DFT results

Compound, Symmetry, System, Functional, Result
ZnCdMg2O4, #123, -2% biaxial strain parallel to (110), DFT-PBEsol, energy relative to the unstrained structure 8.499 meV per atom; mean biaxial stress (tension positive) -6.265 GPa
Cd5MgS2Se4, P3m1, -, PBE+D3, electron band mass 0.12 m0